Computed values

Compound  Space group  Method  Remark  Formation energy [eV atom⁻¹]
GaAlIn4N4Sb2  P1  MACE-MPA-0 (machine-learned potential)  -  -0.08
IrAl3  P2/c  r2SCAN meta-GGA  -  -0.53
BeK2O2  I4/mmm  r2SCAN meta-GGA  -  -1.95
Ru5NbSi4  P4/mmm  PET-MAD-S 1.6 (machine-learned potential)  -  -0.61
Ti6Zr2HfCN2  Cm  r2SCAN+D3(BJ)-ATM+SOC  -  -0.94
LuAg3Br6  R3  DFT-LDA  doubtful: it includes the strain energy of another functional's geometry  -1.08
SnPbSTe  P2/m  SCAN  -  -0.38
PdRh2Zr  P4/mmm  r2SCAN meta-GGA  -  -0.74
AlGa3NSb3  Cm  vdW-DF-cx  doubtful: it includes the strain energy of another functional's geometry  -0.09
MgCa5  P-6m2  MS1  -  0.04
PdMoW2  P4/mmm  MS2  doubtful: it includes the strain energy of another functional's geometry  0.23
Ba4Zr3PbO12  Im-3m  r2SCAN meta-GGA  -  -3.18